Calculated properties

TiPt4Al3 (P4/mmm)
functional: MS2
density of states within about 0.2 eV of the Fermi level: 0.442 states/eV per atom

Mg3HgSe4 (Pmm2)
functional: SevenNet-l3i5 (machine-learned potential)
remark: without LO-TO splitting
highest zone-center phonon: 289 cm⁻¹